transition-state theory on rev-vdW-DF2//r2SCAN+rVV10 run on α-cristobalite SiO2(101) with 4.9 Q3 silanols (single Si-OH) per nm², reaction O-SiMe3* + SiCl4 → O-SiCl3* + SiMe3Cl (inhibitor's displacement; following O-H* + SiMe3(NMe2) → O-SiMe3* + HNMe2; the grafted Si is bonded to one O of the surface), A = 1.63 nm² per surface cell (remark: not checked against measurements) finished: log k (base 10, s⁻¹) referenced to the adsorbed state, T = 300 °C = -14.3, log k (base 10, s⁻¹) referenced to the adsorbed state, T = 400 °C = -10.6
transition-state theory on HSE06-D3(BJ)//r2SCAN+rVV10 with a CCSD(T) cluster correction run on otherwise H-covered Si(110), reaction GeH4(g) → GeH3* + H* (dissociative adsorption) at two bonded surface atoms (bare Si and bare Si), 1.25 nm² cell (remark: r2SCAN+rVV10 missed its lab check on barriers) finished: log k (base 10, s⁻¹) referenced to the adsorbed state, T = 800 °C = 9.7
transition-state theory on HSE06-D3(BJ)//r2SCAN+rVV10 run on otherwise H-passivated Si(001)-2×1 surface with Ge as the topmost atomic layer, reaction SiHCl* → Si* + HCl(g) (elimination from an adsorbed fragment; the group's Cl leaves with one of its own H atoms) bridging the two atoms of one dimer (Ge and Ge), A = 2.36 nm² per surface cell (remark: not checked against measurements) finished: log10 of the rate coefficient for crossing the barrier, in s⁻¹, at 400 °C = -5.4, log10 of the rate coefficient for crossing the barrier, in s⁻¹, at 600 °C = -1.0, log10 of the rate coefficient for crossing the barrier, in s⁻¹, at 800 °C = 1.8, log10 of the rate coefficient for crossing the barrier, in s⁻¹, at 1000 °C = 3.7